Calculated properties

compound; symmetry; system; method; remark; result
homogeneous gas reaction in which SiH2ICH2CH3 and Zn(C2H5)2 swap ligands to yield SiH2(CH2CH3)2 and Zn(C2H5)I; -; -; PW6B95-D3(BJ)//ωB97X-D3(BJ); not checked against measurements; reaction enthalpy at 298 K -99.1 kJ/mol
second transition state in the aqueous cleavage of the Sn-O bond of Sn(OH)3-OIn(OH)2(H2O) (a cluster model of an oxide of In, Ga, Zn or Sn, such as IGZO or ITO) by HF with H3O⁺; -; "3 further explicit waters, etchant at 1 mol/L, its parts already together, a path on which the metal first binds the new group; at this point: 2 H transfers"; ωB97M-V/SMD//B3LYP-D4; -; "Sn-O Wiberg bond order (bond to the leaving group) 0.31; intrinsic atomic orbital charge on the central Sn 2.00 e; intrinsic atomic orbital charge on the leaving O -0.74 e"
substitutional N on the O site in amorphous Ga-Zn-O (Ga:Zn = 1:2); -; mean value over the sites; HISS; "a learned potential made the glass; not checked against measurements, and a related check on crystals missed"; "reaction energy of filling the O vacancy (negative if favourable) (from ½N2, charge 0 when empty and -1 when filled, Fermi level at the conduction band minimum) -0.60 eV; reaction energy of filling the O vacancy (negative if favourable) (from ½N2, charge +2 when empty and -1 when filled, Fermi level at the conduction band minimum) -2.23 eV"
substrate-free HfO2 film 5 cation layers thick, cut parallel to the (101) plane of the tetragonal P42/nmc crystal; -; 4 oxygen per 45 Å² of each face exchanged for 2 fluorine apiece, indices for lattice parameters 3.6, 3.6 and 5.2 Å; r2SCAN on r2SCAN+rVV10 geometries; "not checked against measurements; it may have no barrier to the lower form; only metastable"; magnitude of the difference between its faces' vacuum levels 0.02 eV
α-quartz SiO2(0001) with 9.7 geminal silanols per nm², after 6.3 exchanges per nm² of OH for F; -; one impact of a neutral 25 eV Ar atom, incident along the normal, on a line that passes 0.42 Å from F at the top and 1.70 Å from H 0.1 Å below the top, slab at 0 K; RPBE on r2SCAN geometries; "not checked against measurements; one trajectory, not a mean"; lasting energy change (of the relaxed slab and whatever left it, at rest, over the untouched slab and the free projectile) 4.33 eV
tetragonal ditungsten nitride; I41/amd; unsupported (101) film with a thickness of 0.75 nm, made, 12 atomic planes, top and bottom surfaces W-terminated, each truncated 0.94 Å outside the adjacent N/W plane; r²SCAN; "this method missed its lab check on elements' work functions; magnetic here, unlike the bulk, perhaps spuriously"; work function 4.56 eV
cubic ordered In0.25Al0.75As; P-43m; Zr substituting for Al (Zr_Al), ordered alloy; DD-RSH-CAM; "a lower state may be missing; this method missed its lab check on levels"; "zero phonon line (hole capture at charge 0) 1.38 eV; relaxation energy (hole capture at charge 0) 0.12 eV; emission peak if radiative (hole capture at charge 0) 1.26 eV; emission width at 300 K (hole capture at charge 0) 0.19 eV"
the reaction COOH* → CO2* + H* on Al/Cu-terminated θ-CuAl2(101); -; -; optB88-vdW//rev-vdW-DF2; not checked against measurements; reaction energy (each species adsorbed separately) -0.40 eV
SiH2(NEt2)2 adsorbed on fluorinated rutile TiO2(110), with 5.2 terminal F and 5.2 bridging F per nm²; -; coverage 0.65 per nm², intact; r2SCAN+rVV10; "the gap nearly closes, so it's sensitive to the cell and method; the surface is metastable, as it has a lower form; at best metastable, as a reacted form is lower in r2SCAN+rVV10"; "deformation energy of the surface 0.26 eV; deformation energy of the adsorbate 0.17 eV; interaction energy of the deformed adsorbate and surface -1.75 eV; nonlocal dispersion term of the adsorption energy -0.61 eV"
amorphous indium-gallium oxide (3:1 In:Ga); -; "O atom (bonded to 4 In; 3.22 Å from the defect) at interstitial H (charge +1; as a hydroxyl; nearest metals Ga at 2.4 Å, In at 2.6 Å, In at 2.7 Å, In at 2.8 Å and In at 3.1 Å)"; HSE06 on r2SCAN geometries; "such values missed their lab check; a learned potential made the glass; the sign means little, as η is near 1"; quadrupole coupling C_Q of ¹⁷O -2.24 MHz
Al0.25Ga0.75N coherently grown on (0001)-oriented GaN; -; "N atom (bonded to 4 Ga at 1.91 to 1.99 Å; 2.3 Å from the defect's centre; 3.6 Å into the GaN from the interface at the N face (000-1) of GaN) at interstitial H (charge -1; 2.3 Å into the GaN from the interface at the N face (000-1) of GaN) in a stack"; HSE06 ΔSCF; "atoms' shifts narrowly missed their lab check; one small model of the interface; the alloy is an ordered stand-in"; core-level N 1s binding-energy shift (relative to the same atom without the defect) -0.60 eV
gaseous IrCp(OH2); -; name: aqua(cyclopentadienyl)iridium; binary-encounter-Bethe (BEB) theory on G0W0 levels//ωB97X-D3(BJ); "not checked against measurements; a ground state's spin is unsure"; "total electron-impact ionization cross section at 50 eV 25.0 Å²; total electron-impact ionization cross section at 70 eV 25.6 Å²; total electron-impact ionization cross section at 100 eV 24.5 Å²; total electron-impact ionization cross section at 200 eV 19.1 Å²; total electron-impact ionization cross section at 500 eV 11.2 Å²; total electron-impact ionization cross section at 1000 eV 6.74 Å²"
Si dangling bond back-bonded to two C and one O near the SiO2/3C-SiC(001) interface; -; 0.8 Å into the 3C-SiC from interface 1, total charge 0, reaction: Si• + H2O → Si-OH + H; r²SCAN; "one path at one site in one model; the bonds that change differ from those named; a higher saddle may be missing; more than one step, with one saddle converged; not checked against measurements"; forward barrier 2.35 eV
indium monophosphide; -; Mn substituting for In (Mn_In), charge -1, spin 5/2, about Td symmetry, nucleus: P with 4 In at 2.55 to 2.57 Å, 4.89 Å from the atom with the most spin, mean of 12 alike; r2SCAN on HSE06 geometries; -; net spin on the atom (in its Voronoi cell) 0.001 electrons
HCl-modified H:Si0.5Ge0.5(100)-(2×1) (3.3 added HCl/nm², originally one H per dimer atom); -; recoil ejection of SiHCl from the surface, entire SiHCl fragment knocked perpendicularly away from the surface, initially held by 2 Si–Ge bonds with its Si atom 3.49 Å lower than the highest atom, lateral cell area 1.22 nm², 0 K; r2SCAN+rVV10 on r2SCAN geometries; not checked against measurements; frozen-atom removal energy (to take neutral SiHCl far away with every atom frozen) 4.34 eV
amorphous gallium-zinc oxide (1:1 Ga:Zn); -; "Ga atom (bonded to 4 O; 3.63 Å from the defect) at an O vacancy holding one H (charge -1; as H on metal; the missing O was bonded to 2 Ga and 1 Zn; nearest metals Zn at 1.7 Å, Ga at 1.7 Å, Ga at 2.1 Å, Zn at 3.4 Å and Ga at 3.5 Å)"; HSE06 on r2SCAN geometries; "such values missed their lab check; a learned potential made the glass; metals trap two of the electrons; the sign means little, as η is near 1"; quadrupole coupling C_Q of ⁷¹Ga 9.8 MHz
OH⁻ attack on a SiF3-OSiH3 cluster representing SiO2 with Si–O bond rupture in aqueous medium; -; microsolvated by 2 extra waters, 1 mol/L etchant, associative route; LC-ωPBE-D3(BJ)/SMD//B3LYP-D4; this method missed its lab check; "Gibbs energy of the reactant complex relative to the separated reactants (25 °C) 33.8 kJ/mol; Gibbs energy of the first intermediate relative to the separated reactants (adduct, 25 °C) -86.0 kJ/mol; Gibbs energy of the second transition state relative to the separated reactants (Si-O forms, 25 °C) -52.9 kJ/mol; Gibbs energy of the second intermediate relative to the separated reactants (adduct, 25 °C) -53.6 kJ/mol; Gibbs energy of the third transition state relative to the separated reactants (Si-O breaks and 2 H transfers, 25 °C) -18.8 kJ/mol; Gibbs energy of the product complex relative to the separated reactants (25 °C) -84.3 kJ/mol"
CCCCC adsorbed on Al/Co-terminated CoAl(110) precovered with 3.3 I per nm²; -; 0.91 nm² cell; rev-vdW-DF2; this method missed its lab check on clean surfaces; "formation energy (against CH4(g) and H2(g)) 9.26 eV; change in adsorption energy from the clean surface (positive if weaker) 0.94 eV"
Ta diffusion along the Σ5 (210)[001] symmetric tilt grain boundary in fcc Cu; -; -; PBEsol; "the same calculation in r2SCAN missed its lab check; may depend on the cell's width"; "migration barrier of the pair of substitutional Ta and a vacancy on Cu sites (along [001]) 1.19 eV; migration barrier of the pair of substitutional Ta and a vacancy on Cu sites (along [1-20]) 1.91 eV"
Ga2O3 with an amorphous structure; -; "O atom (bonded to 3 Ga; to 2 Ga without the defect; 2.08 Å from the defect) at interstitial H (charge -1; as H on metal; nearest metals Ga at 1.5 Å, Ga at 2.5 Å, Ga at 2.8 Å, Ga at 3.2 Å and Ga at 3.4 Å)"; r²SCAN; "not checked against measurements; a learned potential made the glass; usually not the lowest form at this charge; without the cell's charged background, about 0.2 eV higher per unit of positive charge; with the core hole its sign may differ"; "initial-state O 1s binding-energy shift (relative to its element's mean in the defect-free film) -0.82 eV; initial-state O 1s binding-energy shift (relative to the same atom without the defect) -0.36 eV"
adsorbate-free Rh(111) surface; -; ordered monolayer of the phosphonic acid C12H24F3O3P (R-PO(OH)2 → RPO3H* + ½ H2, R = 12,12,12-trifluorododecyl), 3.22 molecules/nm², 1 per cell; optB88-vdW on rev-vdW-DF2 geometries; not checked against measurements; reaction energy per molecule (from the uncoated surface and the gas, negative if favourable) -2.95 eV
alpha-aluminium trifluoride; R-3c; K interstitial defect (K_i), Δμi = 0 for all elements, relative to the elemental phases; r2SCAN with HSE06 band edges; "a lower state may be missing; not checked against measurements"; "formation energy with Fermi level in mid gap -0.98 eV; most stable charge with Fermi level in mid gap 1 e"
amorphous 2:1:2 indium-gallium-zinc oxide; -; "Zn atom (bonded to 5 O; to 4 O without the defect; 3.53 Å from the defect) at an O vacancy (charge +2; the missing O was bonded to 1 In, 1 Ga and 1 Zn; nearest metals Ga at 1.9 Å, Zn at 2.0 Å, In at 2.6 Å, Ga at 3.3 Å and Ga at 3.3 Å)"; LAK on r2SCAN geometries; "such values missed their lab check; a learned potential made the glass; includes a lasting rearrangement of the glass"; quadrupole coupling C_Q of ⁶⁷Zn -10.4 MHz
elemental silicon; -; Si–B defect pair (Si_i–B_Si), total magnetic moment 1 μB for q = 0 and 0 μB for q = -1; r²SCAN; one charge is never the lowest (negative U); "mass-weighted displacement ΔQ between the charge states (0/-1) 2.01 amu^½ Å; largest displacement of an atom between the charge states (0/-1) 0.24 Å"